WC predicts that Ir₃CuAl₄ (P4/mmm, #123) has a density of states within about 0.4 eV of the Fermi energy of 0.223 states/eV per atom.
LDA gives SrMg₂Cu (Cmcm, #63) (remark: doubtful: it includes the strain energy of another functional's geometry) a formation energy of -0.1 eV atom⁻¹.
OFR2 predicts that SrPb₂Te₃ (P3̄m1, #164) (at the lattice parameters of SrSn₂Te₃) has a calculated VBM–CBM gap of 1.4 eV.
PET-OMat-S (machine-learned potential) gives Ir₄CuPd₃ (Fmm2, #42) a formation energy of 0.1 eV atom⁻¹.